Calculated properties

HSE predicts that ZnAuPdLa [#160] has an E_form of -0.78 eV per atom.
PET-OMAD-S (machine-learned potential) gives Sc₃In₂N₅ [#12] an E_form of -1.16 eV per atom.